First-principles data

Crystal; Case; Method; Remark; Result
amorphous Si0.3Ge0.7O2 in contact with 1L-WSe2; -; r2SCAN meta-GGA; "a learned potential made the glass; this method failed its lab check"; "ρ (insulator) 3.104 g/cm^3; ε_inf (insulator) 2.358"
copper(I) bromide (100) [F-43m] on a gallium phosphide (100) [F-43m] substrate, fit 2; -; r2SCAN+rVV10; not checked against measurements; "valence band discontinuity ΔEv (positive if higher in the film) 1.02 eV; conduction band discontinuity ΔEc (positive if higher in the film) 0.11 eV"
Sb2Te2Se(0001) [R-3m]/niobium pentoxide (100) [C2/c] interface; -; r2SCAN+rVV10; -; "W_sep 0.29 J/m2; minimum atom–atom distance between film and substrate 3.15 Å; interface dipole potential -0.22 eV"
interface between erbium and indium phosphide (001); -; r2SCAN with HSE06 band edges; "this method failed a lab check: a barrier's change between two contacts on one III–V crystal; this method failed a lab check: a barrier's change between two nitrides or other such compounds on Si or Ge; 4f levels left out"; "n-type SBH -0.02 eV; p-type SBH 1.36 eV"
Ag(111) on PtSi(210) (MnP structure); -; r2SCAN+rVV10; -; "W_sep 2.10 J/m2; adhesion work (no more than twice the surface energy of the metal) 2.10 J/m2; equilibrium contact angle 46 degrees; equilibrium interface separation deq 1.96 Å"
InSb0.125As0.875/Ga0.9375In0.0625Sb interface grown on InAs(110); -; HSE06+SOC; -; "conduction band discontinuity ΔEc (positive if higher in the second layer) 0.858 eV; valence band discontinuity ΔEv (positive if higher in the first layer) -0.475 eV; computed band gap of the first layer 0.151 eV; computed band gap of the second layer 0.534 eV"
Pnma LaAsTe(101) on P63/mmc SrCuAs(10-10); -; r2SCAN+rVV10; -; "W_sep 0.71 J/m2; minimum atom–atom distance between film and substrate 2.39 Å; interface dipole potential 0.27 eV"
V3Sn(100) [Pm-3n]/LaZn5(11-21) [P6/mmm] interface; -; r2SCAN+rVV10; -; "W_sep 2.89 J/m2; minimum atom–atom distance between film and substrate 2.63 Å; contact potential difference 0.80 eV"
Cu3Sn(100) [Pmmn]/radium(110) [Im-3m] interface; -; r2SCAN+rVV10; -; "W_sep 1.39 J/m2; minimum atom–atom distance between film and substrate 3.18 Å; contact potential difference 2.32 eV"
SrBiO3(10-1) [P2_1/c]/InGaSb2(100) [P-4m2] [zincblende (110)] interface; -; r2SCAN+rVV10; -; "W_sep 1.59 J/m2; minimum atom–atom distance between film and substrate 1.79 Å; interface dipole potential 0.50 eV"
interface between Re2P and gallium antimonide (110); -; r2SCAN with HSE06 band edges; this method failed its lab check; "n-type SBH 0.31 eV; p-type SBH 0.22 eV"
In3Ru gate on amorphous hafnium oxide; -; r2SCAN with HSE06 band edges; "a learned potential made the glass; doubtful"; p-type SBH 3.939 eV
As in place of N at the interface of Al0.25Ga0.75N on GaN(0001); 2.85×10¹⁴ per cm²; r2SCAN meta-GGA; -; "E_rel (N site, GaN interior, main interface site = 0) 0.02 eV; E(N site, 6th atomic layer of GaN) − E(main interface site) 0.02 eV; impurity energy on the N sublattice in the fourth atomic plane of GaN, referenced to the principal interfacial site 0.00 eV; dopant energy on the N lattice site in the second GaN atomic layer from the interface, relative to the primary interface site 0.01 eV; energy on the N site in the first atomic layer of Al0.25Ga0.75N relative to the main interface site 0.12 eV; E_rel (N site, Al0.25Ga0.75N interior, main interface site = 0) 0.37 eV"
hafnium disulfide (0001) [P-3m1]/copper zinc silicon sulfide (010) [Pmn2_1] interface; -; r2SCAN+rVV10; -; "W_sep 0.34 J/m2; minimum atom–atom distance between film and substrate 2.40 Å; interface dipole potential 0.15 eV"
silver aluminum selenide (110) [I-42d]/silver gallium selenide (110) [I-42d] interface, fit 2; -; r2SCAN+rVV10; -; "W_sep 1.01 J/m2; d_min across the interface 2.39 Å; interface dipole energy 0.10 eV"
Fm-3m PbSe(110) on R-3m CaCN2(01-12); -; r2SCAN+rVV10; -; "W_sep 0.43 J/m2; minimum atom–atom distance between film and substrate 2.64 Å; interface dipole potential 0.51 eV"